Computed values

The reaction HfCl4 → HfCl3* + Cl* at a full inhibitor layer of butanethiol (bound by BuSH → C4H9S* + ½ H2; 5.9 per nm²) on clean (100) surface of copper (1.01 nm² cell) was studied in r²SCAN+rVV10 (remark: not checked against measurements; includes a rearrangement of the surface; the inhibitors move aside, over an unknown barrier), where its reaction energy (from the separated reactants to the adsorbed products) equals 0.97 eV.

The reaction [C2H4S2]H* + Ru(EtCp)2 → [C2H4S2]Ru(EtCp)* + EtCpH (Ru(EtCp)2 = bis(ethylcyclopentadienyl)ruthenium) at a full inhibitor layer of 1,2-ethanedithiol (bound by ethanedithiol + NH2* → C2H5S2* + NH3; 3.4 per nm²) on NH2/NH-terminated amorphous Si3N4 (4.3 NH2/nm², 4.3 NH/nm²) (1.16 nm² cell, gas at 10 Pa) was studied in transition-state theory on r²SCAN+rVV10 (remark: not checked against measurements; its edge-sharing tetrahedra may be unusually reactive; one patch of a glass that a learned potential made; the reference layer relaxed to a lower form; the slab has a lower form; with estimated vibrations), where its log10 of the reverse rate constant in s⁻¹ (250 °C) equals 4.4 and its log10 of the reaction probability per collision (250 °C) equals -13.7.

Within ωB97M-V//r²SCAN+rVV10, the reaction O-H* + Ru(acac)2(CO)2 → O-Ru(acac)(CO)2* + Hacac (Ru(acac)2(CO)2 = bis(acetylacetonato)dicarbonylruthenium) on amorphous Al2O3 with 7.2 OH per nm² (2.22 nm² cell) (remark: r2SCAN+rVV10 missed its lab check on barriers; one patch of a glass that a learned potential made; the slab has a lower form) is found to have an activation barrier (from the adsorbed state) of 1.80 eV and a transition-state energy (relative to the separated reactants) of 0.24 eV.

Within r²SCAN+rVV10, the reaction O-H* + LaCp3 → O-La(C5H5)2* + CpH (LaCp3 = tris(cyclopentadienyl)lanthanum) at a full inhibitor layer of (dimethylamino)trimethylsilane (bound by SiMe3(NMe2) + H* → SiC3H9* + C2H7N; 2.8 per nm²), less one molecule per cell, on a-SiO2 slab with 4.1 surface OH per nm² (1.45 nm² cell) (remark: not checked against measurements; one patch of a glass that a learned potential made; the slab has a lower form) is found to have a transition-state energy (relative to the separated reactants) of -0.27 eV, an activation barrier (from the adsorbed state) of 0.74 eV, a shift of the transition-state energy by the inhibitor (inhibited less uninhibited surface, each at its best site) of 0.61 eV, a reaction energy (from the separated reactants to the adsorbed products) of -0.66 eV and a reaction energy (from the separated reactants to the separated products) of -0.32 eV.

Within rev-vdW-DF2//r²SCAN+rVV10, the reaction HfCl4 → HfCl3* + Cl* at a full inhibitor layer of 1-octanethiol (bound by OctSH → C8H17S* + ½ H2; 6.1 per nm²) on clean (110) surface of tungsten (1.48 nm² cell) (remark: not checked against measurements; a higher saddle may lie on the way; an unconfirmed saddle) is found to have a transition-state energy (relative to the separated reactants) of 3.09 eV, an activation barrier (from the adsorbed state) of 3.35 eV and a shift of the transition-state energy by the inhibitor (inhibited less uninhibited surface, each at its best site) of 5.71 eV.

Within ωB97M-V//r²SCAN+rVV10, the reaction O-H* + Ru(EtCp)(dmpd) → O-Ru(EtCp)* + Hdmpd (Ru(EtCp)(dmpd) = (2,4-dimethylpentadienyl)(ethylcyclopentadienyl)ruthenium) on hydroxylated m-ZrO2(-111) with 4.5 bridging OH/nm² (1.33 nm² cell) (remark: not checked against measurements) is found to have a reaction energy (from the separated reactants to the adsorbed products) of -0.30 eV, a reaction energy (from the separated reactants to the separated products) of 0.41 eV and a desorption energy of the gaseous product of 0.71 eV.

Within transition-state theory on rev-vdW-DF2//r²SCAN+rVV10, the reaction C8H11O2Si* + H2O → C8H12O3Si + H* at a full inhibitor layer of trimethoxy(phenyl)silane (bound by SiPh(OMe)3 + H* → SiC8H11O2* + CH4O; 2.5 per nm²) on a-HfO2 slab with 6.7 surface OH per nm² (1.19 nm² cell, gas at 10 Pa) (remark: r2SCAN+rVV10 missed its lab check on layers' densities and losses; a higher saddle may lie on the way; one patch of a glass that a learned potential made; the loss may only thin the layer; with estimated vibrations) is found to have a log10 of the net rate per site in s⁻¹, ignoring competing reactions (150 °C) of -7.4, a log10 of the net rate per site in s⁻¹, ignoring competing reactions (250 °C) of -5.4, a log10 of the net rate per site in s⁻¹, ignoring competing reactions (350 °C) of -4.0 and a log10 of the net rate per site in s⁻¹, ignoring competing reactions (450 °C) of -2.9.

The reaction RuCpEt(CO)2 → C9H9O2Ru* + H* (by C-H scission, on the surface's metal atoms; RuCpEt(CO)2 = dicarbonyl(cyclopentadienyl)(ethyl)ruthenium) on bare cubic TaN(100), distorted (1.54 nm² cell) was studied in optB88-vdW//r²SCAN+rVV10 (remark: not checked against measurements; a structure isn't fully relaxed; its electronic state is in doubt; the ideal slab's distortion is peculiar to this cell), where its reaction energy (from the separated reactants to the adsorbed products) equals -2.88 eV.

Dicarbonyl(cyclopentadienyl)(ethyl)ruthenium adsorbed on a full inhibitor layer of bis(dimethylamino)dimethylsilane (bound by SiMe2(NMe2)2 → SiC4H12N* + C2H6N*; 1.1 per nm²), less one molecule per cell, on TiN(100) (clean surface) (1.78 nm² cell) was studied in r²SCAN+rVV10 (remark: not checked against measurements), where its molecular adsorption energy (negative if bound) equals -1.08 eV.

The reaction [C12H28NSi]* + HfCl4 → Cl* + [C12H28NSi]HfCl3* at a full inhibitor layer of (dimethylamino)dimethyl(octyl)silane (bound by SiMe2(nOct)(NMe2) → SiC12H28N* + ½ H2; 1.9 per nm²), less one molecule per cell, on bare Ru(0001) (1.57 nm² cell, gas at 10 Pa) was studied in transition-state theory on rev-vdW-DF2//r²SCAN+rVV10 (remark: not checked against measurements; from a constrained structure, not a true saddle; the reference layer relaxed to a lower form; with estimated vibrations), where its log10 of the rate constant of the reaction from the adsorbed state in s⁻¹ (250 °C) equals 4.8.

The reaction O-[C3H9Si]* + HfCl4 → O-HfCl3* + [C3H9Si]Cl at a full inhibitor layer of (dimethylamino)trimethylsilane (bound by SiMe3(NMe2) + H* → SiC3H9* + C2H7N; 3.3 per nm²) on Si-OH/Ge-H-terminated Si0.5Ge0.5(100), every dimer having OH on its Si and H on its Ge, on alternate sides of the row (1.22 nm² cell, gas at 10 Pa) was studied in transition-state theory on ωB97M-V//r²SCAN+rVV10 (remark: not checked against measurements; a higher saddle may lie on the way; one random arrangement of the alloy; with estimated vibrations), where its Arrhenius activation energy of the reaction from the adsorbed state (250 °C) equals 2.40 eV, its log10 of the rate constant of the reaction from the adsorbed state in s⁻¹ (250 °C) equals -11.0, its log10 of the reverse rate constant in s⁻¹ (250 °C) equals 7.8 and its log10 of the reaction probability per collision (250 °C) equals -24.6.

The reaction Ru(acac)(CO)2* + H2 → RuH(CO)2* + Hacac on amorphous WO3 with 4.1 OH per nm² (a model of tungsten's native oxide), carrying the product of O-H* + Ru(acac)2(CO)2 → O-Ru(acac)(CO)2* + Hacac (1.46 nm² cell, gas at 10 Pa) was studied in transition-state theory on r²SCAN+rVV10 (remark: not checked against measurements; a lower path may exist; one patch of a glass that a learned potential made; the precursor's own reaction is doubtful), where its Arrhenius activation energy of the reaction from the adsorbed state (250 °C) equals 1.45 eV, its log10 of the prefactor of the reaction from the adsorbed state in s⁻¹ (250 °C) equals 10.7, its log10 of the rate constant of the reaction from the adsorbed state in s⁻¹ (250 °C) equals -3.3, its log10 of the reverse rate constant in s⁻¹ (250 °C) equals 1.7 and its log10 of the reaction probability per collision (250 °C) equals -16.9.

Within HSE06-D3(BJ)//r²SCAN+rVV10, MoCl5 adsorbed on Ge(100)-2×1:H, with a single H on every dimer atom (1.28 nm² cell) (remark: not checked against measurements; an electron probably moves on adsorption; its electronic state is in doubt) is found to have a molecular adsorption energy (negative if bound) of -1.07 eV.

Within rev-vdW-DF2//r²SCAN+rVV10, the reaction C2H3O2* + H2O → AcOH + OH* at a full inhibitor layer of acetic acid (bound by AcOH + OH* → C2H3O2* + H2O; 4.1 per nm²) on amorphous MoO3 with 4.1 OH per nm² (a model of molybdenum's native oxide) (1.46 nm² cell) (remark: r2SCAN+rVV10 missed its lab check on layers' densities and losses; one patch of a glass that a learned potential made) is found to have a reaction energy (from the separated reactants to the separated products) of -0.43 eV.

MoO2Cl2 adsorbed on a full inhibitor layer of (dimethylamino)trimethylsilane (bound by SiMe3(NMe2) → SiC3H9* + C2H6N*; 1.1 per nm²), less one molecule per cell, on molybdenum (110) surface with an ordered (2×1) oxygen adlayer in three-fold hollows at half-monolayer coverage (1.82 nm² cell, gas at 10 Pa) was studied in transition-state theory on optB88-vdW//r²SCAN+rVV10 (remark: not checked against measurements; with estimated vibrations), where its log10 of the equilibrium fractional coverage by the intact molecule, ignoring reactions (400 °C) equals 0.0.

The reaction Ru(C6H6)(chd·H)* + H2 → RuH(C6H6)* + chd·H2 on a-TiO2 (4.1 OH/nm²) bearing O-Ru(C6H6)(chd·H)* formed by O-H* + Ru(C6H6)(chd) → O-Ru(C6H6)(chd·H)* (1.46 nm² cell) was studied in HSE06-D3(BJ)//r²SCAN+rVV10 (remark: not checked against measurements; a lower path may exist; one patch of a glass that a learned potential made), where its activation barrier (from the adsorbed state) equals 1.08 eV and its transition-state energy (relative to the separated reactants) equals 0.96 eV.

Within r²SCAN+rVV10, the reaction MoO2Cl2 → MoO2Cl* + Cl* at a full inhibitor layer of aniline (bound by aniline → C6H6N* + ½ H2; 3.0 per nm²) on bare Rh(111) (0.99 nm² cell) (remark: not checked against measurements; r2SCAN+rVV10's magnetism here may be an artefact) is found to have a transition-state energy (relative to the separated reactants) of -0.30 eV, an activation barrier (from the adsorbed state) of 0.79 eV and a reaction energy (from the separated reactants to the adsorbed products) of -1.03 eV.

MoCl5 adsorbed on a full inhibitor layer of (dimethylamino)trimethylsilane (bound by SiMe3(NMe2) + H* → SiC3H9* + C2H7N; 3.4 per nm²) on Si(100)-(2×1) with one Si–OH and one Si–H per dimer and all Si–OH sites along the same edge of the row (1.18 nm² cell, gas at 10 Pa) was studied in transition-state theory on HSE06-D3(BJ)//r²SCAN+rVV10 (remark: not checked against measurements; its electronic state is in doubt; with estimated vibrations), where its log10 of the equilibrium fractional coverage by the intact molecule, ignoring reactions (400 °C) equals -8.9.

Within transition-state theory on optB88-vdW//r²SCAN+rVV10, the reaction Ru(EtCp)2 → C14H17Ru* + H* (by C-H scission, and then H2O leaves to the gas; Ru(EtCp)2 = bis(ethylcyclopentadienyl)ruthenium) at a full inhibitor layer of 3-hexyne (bound by hexyne + H* → C6H11*; 2.8 per nm²) on wurtzite-structure (B4) CoO(0001) with 5.7 bridging OH per nm², standing in for the native oxide of cobalt (1.40 nm² cell, gas at 10 Pa) (remark: not checked against measurements; from a constrained structure, not a true saddle; the highest top is that of the by-product's leaving; the true top may be higher; this method nearly closes the oxide's gap; with estimated vibrations) is found to have a Arrhenius activation energy of the reaction from the adsorbed state (250 °C) of 2.60 eV, a log10 of the rate constant of the reaction from the adsorbed state in s⁻¹ (250 °C) of -11.9 and a log10 of the reaction probability per collision (250 °C) of -22.9.

Within transition-state theory on r²SCAN+rVV10, the reaction Hf(NMe2)4 → Hf(NMe2)3* + NMe2* (Hf(NMe2)4 = tetrakis(dimethylamido)hafnium) on RuO2(110) (clean surface) (1.18 nm² cell, gas at 10 Pa) (remark: this method missed its lab check on sticking probabilities; an upper limit; no saddle was found; r2SCAN+rVV10's magnetism here may be an artefact) is found to have a log10 of the reaction probability per collision (250 °C) of 0.0.

The reaction O-H* + HfCp(NMe2)3 → O-Hf(C5H5)(NMe2)2* + HNMe2 (HfCp(NMe2)3 = (cyclopentadienyl)tris(dimethylamido)hafnium) on hydroxylated wurtzite ZnO(0001), with 5.6 bridging OH per nm² (1.08 nm² cell, gas at 10 Pa) was studied in transition-state theory on HSE06-D3(BJ)//r²SCAN+rVV10 (remark: r2SCAN+rVV10 missed its lab check on sticking probabilities; a lower path may exist; a lower, reacted state exists; includes a rearrangement of the surface; other bonds change too; the adsorbed molecule has a nearly broken bond; the polar slab has an unscreened field), where its Arrhenius activation energy of the reaction from the adsorbed state (250 °C) equals 0.07 eV and its log10 of the rate constant of the reaction from the adsorbed state in s⁻¹ (250 °C) equals 11.9.

Within r²SCAN+rVV10, the reaction N-H* + RuCp2 → N-Ru(C5H5)* + CpH (RuCp2 = bis(cyclopentadienyl)ruthenium) on amorphous Si2N2O surface model with NH2, OH and NH groups at respective areal densities of 1.7, 3.4 and 3.4 nm⁻² (1.18 nm² cell) (remark: this method missed its lab check on barriers; its edge-sharing tetrahedra may be unusually reactive; one patch of a glass that a learned potential made; the slab has a lower form) is found to have an activation barrier (from the adsorbed state) of 2.40 eV and a transition-state energy (relative to the separated reactants) of 1.59 eV.